When the gas-phase reaction MoOCl4 + Si(NH2)(OSiH3)3 → MoO(NH2)Cl3 + SiCl(OSiH3)3 (second reactant: a molecular model of an amino group on oxide; surface modeled: silicon oxynitride) is calculated with transition-state theory with Eckart tunneling on PW6B95-D3(BJ)//ωB97X-D3(BJ) (remark: not checked against measurements), the log10 of the high-pressure-limit rate constant (cm³ molecule⁻¹ s⁻¹) at 100 °C is -20.4, the log10 of the high-pressure-limit rate constant (cm³ molecule⁻¹ s⁻¹) at 200 °C is -19.9, the log10 of the high-pressure-limit rate constant (cm³ molecule⁻¹ s⁻¹) at 300 °C is -19.5 and the log10 of the high-pressure-limit rate constant (cm³ molecule⁻¹ s⁻¹) at 400 °C is -19.2.
We ran transition-state theory with Eckart tunneling on PW6B95-D3(BJ)//ωB97X-D3(BJ) on the formation of Cu(SiH2Cl)ClI from CuI and SiH2Cl2 by gas-phase oxidative addition (remark: the same calculation in ωB97M-V missed its lab check on rates; needs a change of spin, so may be far slower; may be far slower at low pressure; a path in another spin may be far faster) and found that its common logarithm of the limiting high-pressure second-order rate constant in cm³/(molecule·s) at 100 °C via the triplet pathway is -40.1, its common logarithm of the limiting high-pressure second-order rate constant in cm³/(molecule·s) at 200 °C via the triplet pathway is -34.3, its common logarithm of the limiting high-pressure second-order rate constant in cm³/(molecule·s) at 300 °C via the triplet pathway is -30.5 and its common logarithm of the limiting high-pressure second-order rate constant in cm³/(molecule·s) at 400 °C via the triplet pathway is -27.9.
When the gas-phase silylation HfF4 + Si2H6 → Hf(SiH3)F3 + SiH3F is calculated with transition-state theory with Eckart tunneling on r²SCAN-D4//ωB97X-D3(BJ) (remark: not checked against measurements), the log10 of the high-pressure-limit rate constant (cm³ molecule⁻¹ s⁻¹) at 100 °C is -32.3, the log10 of the high-pressure-limit rate constant (cm³ molecule⁻¹ s⁻¹) at 200 °C is -28.4, the log10 of the high-pressure-limit rate constant (cm³ molecule⁻¹ s⁻¹) at 300 °C is -25.8 and the log10 of the high-pressure-limit rate constant (cm³ molecule⁻¹ s⁻¹) at 400 °C is -24.0.
When the gas-phase reaction C6H5NH2 + Si(OH)3(Si(OH)3) → SiH(OH)3 + Si(OH)3(NHC6H5) (second reactant: a molecular model of an oxygen vacancy, which is an Si-Si bond; surface modeled: silica) is calculated with transition-state theory with Eckart tunneling on r²SCAN-D4//ωB97X-D3(BJ) (remark: not checked against measurements; another path may be far faster), the log10 of the high-pressure-limit rate constant (cm³ molecule⁻¹ s⁻¹) at 100 °C is -32.4, the log10 of the high-pressure-limit rate constant (cm³ molecule⁻¹ s⁻¹) at 200 °C is -29.2, the log10 of the high-pressure-limit rate constant (cm³ molecule⁻¹ s⁻¹) at 300 °C is -27.1 and the log10 of the high-pressure-limit rate constant (cm³ molecule⁻¹ s⁻¹) at 400 °C is -25.6.
When the gas-phase protolysis WH2Cp2 + N2H4 → WH(NH2NH)Cp2 + H2 is calculated with transition-state theory with Eckart tunneling on ωB97M-V//ωB97X-D3(BJ) (remark: this method missed its lab check on rates), the log10 of the high-pressure-limit rate constant (cm³ molecule⁻¹ s⁻¹) at 100 °C is -50.1, the log10 of the high-pressure-limit rate constant (cm³ molecule⁻¹ s⁻¹) at 200 °C is -42.5, the log10 of the high-pressure-limit rate constant (cm³ molecule⁻¹ s⁻¹) at 300 °C is -37.5 and the log10 of the high-pressure-limit rate constant (cm³ molecule⁻¹ s⁻¹) at 400 °C is -33.9.
When the formation of IrH(CH2CHCH2)Cl(CO)3 from Ir(CH2CHCH2)(CO)3 and HCl by gas-phase oxidative addition is calculated with transition-state theory with Eckart tunneling on ωB97M-V//ωB97X-D3(BJ) (remark: this method missed its lab check on rates; may be far slower at low pressure), the log10 of the high-pressure-limit rate constant (cm³ molecule⁻¹ s⁻¹) at 100 °C is -26.9, the log10 of the high-pressure-limit rate constant (cm³ molecule⁻¹ s⁻¹) at 200 °C is -23.9, the log10 of the high-pressure-limit rate constant (cm³ molecule⁻¹ s⁻¹) at 300 °C is -21.9 and the log10 of the high-pressure-limit rate constant (cm³ molecule⁻¹ s⁻¹) at 400 °C is -20.5.
When SiH2(CH3)2 + SiH2 → CH3SiH(CH3)SiH3 (insertion, gas phase) is calculated with transition-state theory with Eckart tunneling on PBE0-D3(BJ)//ωB97X-D3(BJ) (remark: the same calculation in ωB97M-V missed its lab check on rates; in ωB97M-V at 300 °C it's limited by collisions, so only an upper bound; a lower saddle may exist; overstated, as the saddle lies below the reactants; may be far slower at low pressure), the log10 of the high-pressure-limit rate constant (cm³ molecule⁻¹ s⁻¹) at 100 °C is -9.3, the log10 of the high-pressure-limit rate constant (cm³ molecule⁻¹ s⁻¹) at 200 °C is -9.3, the log10 of the high-pressure-limit rate constant (cm³ molecule⁻¹ s⁻¹) at 300 °C is -9.2 and the log10 of the high-pressure-limit rate constant (cm³ molecule⁻¹ s⁻¹) at 400 °C is -9.2.
When the gas-phase oxidative addition Mo(CH2CHCH2)Cp(CO) + H2O → MoH(CH2CHCH2)Cp(OH)(CO) is calculated with transition-state theory with Eckart tunneling on PBE0-D3(BJ)//ωB97X-D3(BJ) (remark: the same calculation in ωB97M-V missed its lab check on rates; part of the path wasn't followed, so the barrier may be higher; may be far slower at low pressure), the log10 of the high-pressure-limit rate constant (cm³ molecule⁻¹ s⁻¹) at 100 °C is -17.0, the log10 of the high-pressure-limit rate constant (cm³ molecule⁻¹ s⁻¹) at 200 °C is -16.4, the log10 of the high-pressure-limit rate constant (cm³ molecule⁻¹ s⁻¹) at 300 °C is -16.0 and the log10 of the high-pressure-limit rate constant (cm³ molecule⁻¹ s⁻¹) at 400 °C is -15.6.
When the gas-phase reaction Si(CH3)2(N(CH3)2)2 + Si(OH)(CH3)(OSiH3)2 → Si(CH3)(OSiH3)2(OSi(CH3)2(N(CH3)2)) + HN(CH3)2 (second reactant: a molecular model of a silanol beside a methyl; surface modeled: a low-k organosilicate) is calculated with transition-state theory with Eckart tunneling on ωB97M-V//ωB97X-D3(BJ) (remark: not checked against measurements; part of the path wasn't followed, so the barrier may be higher), the log10 of the high-pressure-limit rate constant (cm³ molecule⁻¹ s⁻¹) at 100 °C is -22.0, the log10 of the high-pressure-limit rate constant (cm³ molecule⁻¹ s⁻¹) at 200 °C is -21.2, the log10 of the high-pressure-limit rate constant (cm³ molecule⁻¹ s⁻¹) at 300 °C is -20.6 and the log10 of the high-pressure-limit rate constant (cm³ molecule⁻¹ s⁻¹) at 400 °C is -20.2.
We ran transition-state theory with Eckart tunneling on PBE0-D3(BJ)//ωB97X-D3(BJ) on the formation of Rh(SiH2Cl)Cl2(PF3) from RhCl(PF3) and SiH2Cl2 by gas-phase oxidative addition (remark: the same calculation in ωB97M-V missed its lab check on rates; in ωB97M-V at 300 °C it's limited by collisions, so only an upper bound; needs a change of spin, so may be far slower; overstated, as the saddle lies below the reactants; may be far slower at low pressure) and found that its log10(k∞/cm³ molecule⁻¹ s⁻¹) at 100 °C on the singlet surface is -9.6, its log10(k∞/cm³ molecule⁻¹ s⁻¹) at 200 °C on the singlet surface is -9.5, its log10(k∞/cm³ molecule⁻¹ s⁻¹) at 300 °C on the singlet surface is -9.5 and its log10(k∞/cm³ molecule⁻¹ s⁻¹) at 400 °C on the singlet surface is -9.7.
When the bimolecular gas-phase exchange MoF5 + BH3 → MoHF4 + BH2F is calculated with transition-state theory with Eckart tunneling on PBE0-D3(BJ)//ωB97X-D3(BJ) (remark: not checked against measurements; in ωB97M-V at 300 °C it's limited by collisions, so only an upper bound; overstated, as the saddle lies below the reactants), the log10 of the high-pressure-limit rate constant (cm³ molecule⁻¹ s⁻¹) at 100 °C is -9.2, the log10 of the high-pressure-limit rate constant (cm³ molecule⁻¹ s⁻¹) at 200 °C is -9.2, the log10 of the high-pressure-limit rate constant (cm³ molecule⁻¹ s⁻¹) at 300 °C is -9.1 and the log10 of the high-pressure-limit rate constant (cm³ molecule⁻¹ s⁻¹) at 400 °C is -9.2.
We ran transition-state theory with Eckart tunneling on ωB97M-V//ωB97X-D3(BJ) on the gas-phase reaction Hf(CH3O)(MeCp)2(CH3) + Si(NH2)4 → Hf(MeCp)2(CH3)(NH2) + Si(NH2)3(OCH3) (second reactant: a molecular model of an amino group; surface modeled: silicon nitride) (remark: not checked against measurements) and found that its log10 of the high-pressure-limit rate constant (cm³ molecule⁻¹ s⁻¹) at 100 °C is -21.9, its log10 of the high-pressure-limit rate constant (cm³ molecule⁻¹ s⁻¹) at 200 °C is -20.8, its log10 of the high-pressure-limit rate constant (cm³ molecule⁻¹ s⁻¹) at 300 °C is -20.0 and its log10 of the high-pressure-limit rate constant (cm³ molecule⁻¹ s⁻¹) at 400 °C is -19.5.
We ran transition-state theory with Eckart tunneling on ωB97M-V//ωB97X-D3(BJ) on the formation of CoH(SiH3)Cl2 from CoCl2 and SiH4 by gas-phase oxidative addition (remark: this method missed its lab check on rates; a lower saddle may exist; part of the path wasn't followed, so the barrier may be higher; needs a change of spin, so may be far slower; may be far slower at low pressure; a path in another spin may be far faster) and found that its log10 of the rate constant in cm³ molecule⁻¹ s⁻¹ (100 °C, sextet path, high-pressure limit) is -69.6, its log10 of the rate constant in cm³ molecule⁻¹ s⁻¹ (200 °C, sextet path, high-pressure limit) is -57.3, its log10 of the rate constant in cm³ molecule⁻¹ s⁻¹ (300 °C, sextet path, high-pressure limit) is -49.2 and its log10 of the rate constant in cm³ molecule⁻¹ s⁻¹ (400 °C, sextet path, high-pressure limit) is -43.4.
When the vapor-phase abstraction reaction of TaBr5 with hydrogen atoms producing TaBr4 and HBr is calculated with transition-state theory with Eckart tunneling on PW6B95-D3(BJ)//ωB97X-D3(BJ) (remark: not checked against measurements; strong spin-orbit coupling is left out), the log10 of the high-pressure-limit rate constant (cm³ molecule⁻¹ s⁻¹) at 100 °C is -10.6, the log10 of the high-pressure-limit rate constant (cm³ molecule⁻¹ s⁻¹) at 200 °C is -10.4, the log10 of the high-pressure-limit rate constant (cm³ molecule⁻¹ s⁻¹) at 300 °C is -10.3 and the log10 of the high-pressure-limit rate constant (cm³ molecule⁻¹ s⁻¹) at 400 °C is -10.2.
When the bimolecular gas-phase exchange MoOCl3 + Si2H6 → MoH(O)Cl2 + SiH3SiH2Cl is calculated with transition-state theory with Eckart tunneling on PW6B95-D3(BJ)//ωB97X-D3(BJ) (remark: not checked against measurements), the log10 of the high-pressure-limit rate constant (cm³ molecule⁻¹ s⁻¹) at 100 °C is -22.5, the log10 of the high-pressure-limit rate constant (cm³ molecule⁻¹ s⁻¹) at 200 °C is -20.9, the log10 of the high-pressure-limit rate constant (cm³ molecule⁻¹ s⁻¹) at 300 °C is -19.8 and the log10 of the high-pressure-limit rate constant (cm³ molecule⁻¹ s⁻¹) at 400 °C is -19.0.
We ran transition-state theory with Eckart tunneling on PBE0-D3(BJ)//ωB97X-D3(BJ) on the formation of MoH(CH3O)(CO)5 from Mo(CO)5 and CH3OH by gas-phase oxidative addition (remark: the same calculation in ωB97M-V missed its lab check on rates; may be far slower at low pressure) and found that its log10 of the high-pressure-limit rate constant (cm³ molecule⁻¹ s⁻¹) at 100 °C is -28.3, its log10 of the high-pressure-limit rate constant (cm³ molecule⁻¹ s⁻¹) at 200 °C is -25.3, its log10 of the high-pressure-limit rate constant (cm³ molecule⁻¹ s⁻¹) at 300 °C is -23.3 and its log10 of the high-pressure-limit rate constant (cm³ molecule⁻¹ s⁻¹) at 400 °C is -21.8.
When the gas-phase reaction Hf(CH3O)(MeCp)2(CH3) + SiH3NHSiH3 → Hf(N(SiH3)2)(MeCp)2(CH3) + CH3OH (second reactant: a molecular model of an imide bridge; surface modeled: silicon nitride) is calculated with transition-state theory with Eckart tunneling on PBE0-D3(BJ)//ωB97X-D3(BJ) (remark: not checked against measurements), the log10 of the high-pressure-limit rate constant (cm³ molecule⁻¹ s⁻¹) at 100 °C is -25.1, the log10 of the high-pressure-limit rate constant (cm³ molecule⁻¹ s⁻¹) at 200 °C is -23.5, the log10 of the high-pressure-limit rate constant (cm³ molecule⁻¹ s⁻¹) at 300 °C is -22.4 and the log10 of the high-pressure-limit rate constant (cm³ molecule⁻¹ s⁻¹) at 400 °C is -21.5.
When the gas-phase reaction Ru(chd)(CO)2 + Si(OH)2(OSiH3)2 → RuH(OSi(OH)(OSiH3)2)(chd)(CO)2 (second reactant: a molecular model of a geminal silanol; surface modeled: silica; chd: 1,3-cyclohexadiene) is calculated with transition-state theory with Eckart tunneling on PBE0-D3(BJ)//ωB97X-D3(BJ) (remark: not checked against measurements), the log10 of the high-pressure-limit rate constant (cm³ molecule⁻¹ s⁻¹) at 100 °C is -26.5, the log10 of the high-pressure-limit rate constant (cm³ molecule⁻¹ s⁻¹) at 200 °C is -24.7, the log10 of the high-pressure-limit rate constant (cm³ molecule⁻¹ s⁻¹) at 300 °C is -23.4 and the log10 of the high-pressure-limit rate constant (cm³ molecule⁻¹ s⁻¹) at 400 °C is -22.4.
When the gas-phase silylation Cu(iPr-amd) + Si2H6 → Cu(SiH3) + SiH3N(C(CH3)(NCH(CH3)2))(CH(CH3)2) (iPr-amd: N,N'-diisopropylacetamidinate) is calculated with transition-state theory with Eckart tunneling on PW6B95-D3(BJ)//ωB97X-D3(BJ) (remark: not checked against measurements; overstated, as the saddle lies below the reactants), the log10 of the high-pressure-limit rate constant (cm³ molecule⁻¹ s⁻¹) at 100 °C is -10.0, the log10 of the high-pressure-limit rate constant (cm³ molecule⁻¹ s⁻¹) at 200 °C is -11.0, the log10 of the high-pressure-limit rate constant (cm³ molecule⁻¹ s⁻¹) at 300 °C is -11.8 and the log10 of the high-pressure-limit rate constant (cm³ molecule⁻¹ s⁻¹) at 400 °C is -12.3.
We ran transition-state theory with Eckart tunneling on ωB97M-V//ωB97X-D3(BJ) (ωB97X-V for some structures) on the gas-phase reaction MoOF4 + cyclo[OSiH2OSiH2OSiH2] → MoO(OSiH2OSiH2OSiH2F)F3 (second reactant: a molecular model of a siloxane ring of three Si; surface modeled: silica) (remark: not checked against measurements) and found that its log10 of the high-pressure-limit rate constant (cm³ molecule⁻¹ s⁻¹) at 100 °C is -17.8, its log10 of the high-pressure-limit rate constant (cm³ molecule⁻¹ s⁻¹) at 200 °C is -17.1, its log10 of the high-pressure-limit rate constant (cm³ molecule⁻¹ s⁻¹) at 300 °C is -16.6 and its log10 of the high-pressure-limit rate constant (cm³ molecule⁻¹ s⁻¹) at 400 °C is -16.2.
When the gas-phase reaction SiCl(CH3)3 + Si(OH)(NH2)3 → Si(CH3)3(OSi(NH2)3) + HCl (second reactant: a molecular model of a silanol on nitride; surface modeled: silicon nitride) is calculated with transition-state theory with Eckart tunneling on r²SCAN-D4//ωB97X-D3(BJ) (remark: not checked against measurements), the log10 of the high-pressure-limit rate constant (cm³ molecule⁻¹ s⁻¹) at 100 °C is -28.7, the log10 of the high-pressure-limit rate constant (cm³ molecule⁻¹ s⁻¹) at 200 °C is -26.0, the log10 of the high-pressure-limit rate constant (cm³ molecule⁻¹ s⁻¹) at 300 °C is -24.2 and the log10 of the high-pressure-limit rate constant (cm³ molecule⁻¹ s⁻¹) at 400 °C is -23.0.
We ran transition-state theory with Eckart tunneling on PBE0-D3(BJ)//ωB97X-D3(BJ) on the gas-phase ligand-exchange pathway from Ir(acac)(CO)2 + BH3 to IrH(CO)2 + BH2OC(CH3)(CHC(CH3)(O)) (acac: acetylacetonate) (remark: not checked against measurements; overstated, as the saddle lies below the reactants) and found that its log10 of the high-pressure-limit rate constant (cm³ molecule⁻¹ s⁻¹) at 100 °C is -10.3, its log10 of the high-pressure-limit rate constant (cm³ molecule⁻¹ s⁻¹) at 200 °C is -10.9, its log10 of the high-pressure-limit rate constant (cm³ molecule⁻¹ s⁻¹) at 300 °C is -11.3 and its log10 of the high-pressure-limit rate constant (cm³ molecule⁻¹ s⁻¹) at 400 °C is -11.5.
When the gas-phase abstraction TiCl4 + CH3 → TiCl3 + CH3Cl is calculated with transition-state theory with Eckart tunneling on r²SCAN-D4//ωB97X-D3(BJ) (remark: not checked against measurements), the log10 of the high-pressure-limit rate constant (cm³ molecule⁻¹ s⁻¹) at 100 °C is -17.4, the log10 of the high-pressure-limit rate constant (cm³ molecule⁻¹ s⁻¹) at 200 °C is -15.6, the log10 of the high-pressure-limit rate constant (cm³ molecule⁻¹ s⁻¹) at 300 °C is -14.5 and the log10 of the high-pressure-limit rate constant (cm³ molecule⁻¹ s⁻¹) at 400 °C is -13.8.
When the gas-phase reaction Mo(CO)5 + SiH3NHSiH3 → MoH(N(SiH3)2)(CO)5 (second reactant: a molecular model of an imide bridge; surface modeled: silicon nitride) is calculated with transition-state theory with Eckart tunneling on ωB97M-V//ωB97X-D3(BJ) (remark: not checked against measurements), the log10 of the high-pressure-limit rate constant (cm³ molecule⁻¹ s⁻¹) at 100 °C is -26.5, the log10 of the high-pressure-limit rate constant (cm³ molecule⁻¹ s⁻¹) at 200 °C is -24.2, the log10 of the high-pressure-limit rate constant (cm³ molecule⁻¹ s⁻¹) at 300 °C is -22.6 and the log10 of the high-pressure-limit rate constant (cm³ molecule⁻¹ s⁻¹) at 400 °C is -21.5.
We ran transition-state theory with Eckart tunneling on r²SCAN-D4//ωB97X-D3(BJ) on the gas-phase reaction WCl5 + Si(NH2)4 → W(NH2)Cl4 + SiCl(NH2)3 (second reactant: a molecular model of an amino group; surface modeled: silicon nitride) (remark: not checked against measurements; another of the model's groups binds in the highest saddle, which may lie too low; overstated, as the saddle lies below the reactants; strong spin-orbit coupling is left out) and found that its log10 of the high-pressure-limit rate constant (cm³ molecule⁻¹ s⁻¹) at 100 °C is -14.6, its log10 of the high-pressure-limit rate constant (cm³ molecule⁻¹ s⁻¹) at 200 °C is -15.0, its log10 of the high-pressure-limit rate constant (cm³ molecule⁻¹ s⁻¹) at 300 °C is -15.3 and its log10 of the high-pressure-limit rate constant (cm³ molecule⁻¹ s⁻¹) at 400 °C is -15.5.
We ran transition-state theory with Eckart tunneling on PBE0-D3(BJ)//ωB97X-D3(BJ) on the gas-phase ligand exchange SiHCl3 + BCl3 → SiCl4 + BHCl2 (remark: not checked against measurements) and found that its log10 of the high-pressure-limit rate constant (cm³ molecule⁻¹ s⁻¹) at 100 °C is -29.1, its log10 of the high-pressure-limit rate constant (cm³ molecule⁻¹ s⁻¹) at 200 °C is -26.1, its log10 of the high-pressure-limit rate constant (cm³ molecule⁻¹ s⁻¹) at 300 °C is -24.0 and its log10 of the high-pressure-limit rate constant (cm³ molecule⁻¹ s⁻¹) at 400 °C is -22.6.
We ran transition-state theory with Eckart tunneling on r²SCAN-D4//ωB97X-D3(BJ) on the gas-phase silylation Ti(N(CH3)2)3Cp + SiH4 → Ti(N(CH3)2)3(SiH3) + CpH (remark: not checked against measurements) and found that its log10 of the high-pressure-limit rate constant (cm³ molecule⁻¹ s⁻¹) at 100 °C is -44.1, its log10 of the high-pressure-limit rate constant (cm³ molecule⁻¹ s⁻¹) at 200 °C is -37.7, its log10 of the high-pressure-limit rate constant (cm³ molecule⁻¹ s⁻¹) at 300 °C is -33.4 and its log10 of the high-pressure-limit rate constant (cm³ molecule⁻¹ s⁻¹) at 400 °C is -30.4.
When the reaction of NiCl2 with Si2H6 to form Ni(SiH3)Cl and SiH3Cl in the gas phase is calculated with transition-state theory with Eckart tunneling on ωB97M-V//ωB97X-D3(BJ) (ωB97X-V for some structures) (remark: not checked against measurements), the log10 of the high-pressure-limit rate constant (cm³ molecule⁻¹ s⁻¹) at 100 °C is -20.7, the log10 of the high-pressure-limit rate constant (cm³ molecule⁻¹ s⁻¹) at 200 °C is -19.1, the log10 of the high-pressure-limit rate constant (cm³ molecule⁻¹ s⁻¹) at 300 °C is -18.1 and the log10 of the high-pressure-limit rate constant (cm³ molecule⁻¹ s⁻¹) at 400 °C is -17.3.
When the gas-phase abstraction reaction of MoF6 with CH3 to give MoF5 and CH3F is calculated with transition-state theory with Eckart tunneling on ωB97M-V//ωB97X-D3(BJ) (remark: not checked against measurements), the log10 of the high-pressure-limit rate constant (cm³ molecule⁻¹ s⁻¹) at 100 °C is -14.5, the log10 of the high-pressure-limit rate constant (cm³ molecule⁻¹ s⁻¹) at 200 °C is -13.9, the log10 of the high-pressure-limit rate constant (cm³ molecule⁻¹ s⁻¹) at 300 °C is -13.4 and the log10 of the high-pressure-limit rate constant (cm³ molecule⁻¹ s⁻¹) at 400 °C is -13.1.
When the gas-phase reaction HfCl4 + SiH(OSiH3)3 → HfHCl3 + SiCl(OSiH3)3 (second reactant: a molecular model of a hydride; surface modeled: silica) is calculated with transition-state theory with Eckart tunneling on PBE0-D3(BJ)//ωB97X-D3(BJ) (remark: not checked against measurements; another of the model's groups binds in the highest saddle, which may lie too low), the log10 of the high-pressure-limit rate constant (cm³ molecule⁻¹ s⁻¹) at 100 °C is -24.3, the log10 of the high-pressure-limit rate constant (cm³ molecule⁻¹ s⁻¹) at 200 °C is -22.5, the log10 of the high-pressure-limit rate constant (cm³ molecule⁻¹ s⁻¹) at 300 °C is -21.3 and the log10 of the high-pressure-limit rate constant (cm³ molecule⁻¹ s⁻¹) at 400 °C is -20.5.
When the formation of PtH2(CH3)2(CO)2 from Pt(CH3)2(CO)2 and H2 by gas-phase oxidative addition is calculated with transition-state theory with Eckart tunneling on CCSD(T)//ωB97X-D3(BJ) (remark: the same calculation in ωB97M-V missed its lab check on rates; may be far slower at low pressure; its basis overbinds saddles with such heavy atoms, so the barrier is probably too low), the log10 of the high-pressure-limit rate constant (cm³ molecule⁻¹ s⁻¹) at 100 °C is -27.7, the log10 of the high-pressure-limit rate constant (cm³ molecule⁻¹ s⁻¹) at 200 °C is -24.5, the log10 of the high-pressure-limit rate constant (cm³ molecule⁻¹ s⁻¹) at 300 °C is -22.3 and the log10 of the high-pressure-limit rate constant (cm³ molecule⁻¹ s⁻¹) at 400 °C is -20.8.
We ran transition-state theory with Eckart tunneling on PW6B95-D3(BJ)//ωB97X-D3(BJ) on the gas-phase protolysis Si(CH3)3(N(CH3)2) + HI → SiI(CH3)2(N(CH3)2) + CH4 (remark: the same calculation in ωB97M-V missed its lab check on rates) and found that its log10 of the high-pressure-limit rate constant (cm³ molecule⁻¹ s⁻¹) at 100 °C is -28.7, its log10 of the high-pressure-limit rate constant (cm³ molecule⁻¹ s⁻¹) at 200 °C is -25.6, its log10 of the high-pressure-limit rate constant (cm³ molecule⁻¹ s⁻¹) at 300 °C is -23.6 and its log10 of the high-pressure-limit rate constant (cm³ molecule⁻¹ s⁻¹) at 400 °C is -22.1.